Sc2Sb2S3Te3 [P2/m]
functional: BEEF-vdW
volume: 29.4 Å³ per atom

Co7In [Fm-3m]
functional: r2SCAN
volume: 12.1 Å³ per atom